hydrolysis of Si(OSiH3)(OH)2–OH (a cluster mimicking SiO2) at the Si–O bond promoted by H3PO4(aq), plus 3 explicit H2O, etchant conc. 1 M, proceeding associatively
functional: r²SCAN-D4/SMD//B3LYP-D4
remark: this method missed its lab check; in ωB97M-V/SMD it lies below a neighboring minimum, so is no barrier from that side
first transition-state free energy with respect to infinitely separated reactants (silicon–oxygen bond formation and hydrogen transfer, 25 °C): 59.2 kJ mol⁻¹
free energy of the second transition state (Si–O bond breaking and 2 hydrogen transfers) with respect to the isolated reactants at 25 °C: 66.5 kJ mol⁻¹